First-principles data

* MgInAsTe [Pmn21]: r2SCAN+rVV10 crystallographic density Dx 4.65 g/cc, signed distance to the hull of all other phases (positive above) 48 meV per atom, cohesive energy of the solid 3.15 eV/atom
* Cr5O12 [Pbcn]: r2SCAN+U crystallographic density Dx 3.71 g/cc, signed distance to the hull of all other phases (positive above) 15 meV per atom
* Ni11Mn3O16 [C2/m]: r2SCAN+U crystallographic density Dx 6.04 g/cc, signed distance to the hull of all other phases (positive above) 17 meV per atom
* Sc5O2N3 [R-3m]: r2SCAN crystallographic density Dx 4.42 g/cc, cohesive energy of the solid 6.69 eV/atom, D(EF) 0.215 per eV per atom